Crystal & Symmetry & Case & Functional & Minimum Li–As interatomic distance in charge state -1 [Å] & off-center displacement of Li (charge state -1) [Å] & Minimum Li–As interatomic distance in charge state -2 [Å] & off-center displacement of Li (charge state -2) [Å] \\
\hline
InAl₃As₄ & P4̄3m & substitutional lithium on the aluminum site (LiAl), ordered alloy & r2SCAN & 2.45 & 0.07 & 2.47 & 0.01 \\